Simulation summary

Within GGA-PBEsol, ordered W₀.₅Mo₀.₅Rh₃ in P6̄m2, #187 is found to have a calculated electronic band gap of 0.0 eV. PbSiGe₂ in P3m1, #156 (-3% (112̄0) biaxial strain, out-of-plane dimension fixed) was studied in GGA-PBE, where its calculated electronic band gap equals 0.0 eV. Within GGA-PBE, NiPt in P6̄m2, #187 is found to have a calculated electronic band gap of 0.0 eV. In the lab, Pt0.5Ni0.5 (alloy, disordered fcc, Fm-3m) shows a band gap of 0 eV (a metal, no gap). double perovskite Ba2YBiO6 in Fm-3m was studied in GGA-PBE, where its calculated electronic band gap equals 2.0 eV. Within revPBE+D3(BJ), SnSi₅C₆ in P3m1, #156 (-1% [0001] uniaxial strain) is found to have a calculated electronic band gap of 1.0 eV. Within WC, cubic Rb₃Bi (in the unit cell of Cs₃Bi) is found to have a calculated electronic band gap of 0.0 eV. orthorhombic perovskite MgTiO3 in Pnma was studied in HSE06, where its calculated electronic band gap equals 4.0 eV. Measurements on MgTiO3 (R-3) find a band gap of 3.7 eV (298 K). Within r2SCAN+rVV10, scheelite calcium tungsten oxide (external pressure of 6 GPa) is found to have a calculated electronic band gap of 4.5 eV.